## monoclinic Li2NiO3 (C2/m), (010) surface plane, 12.6 Å film
r2SCAN results
remark: doubtful
CBM depth below vacuum: 5.73 eV

## trigonal Ta2NbCN2 (P3m1), (11-20) surface plane, 5.9 Å film
HSE06 results
remark: doubtful: it includes the strain energy of another functional's geometry
surface energy: 3.13 J/m2

## monoclinic Zn6SeTe5 (Pm), V(Te) (q = 0) (site 1 of 5), 24-atom cell, from the pure elements
HSE06 results
remark: doubtful: it includes the strain energy of another functional's geometry
E_f: 3.53 eV

## tetragonal Ac4Cd4AsP3O4 (I4mm)
SevenNet-0 (machine-learned potential) results
volume per atom: 21.7 A^3/atom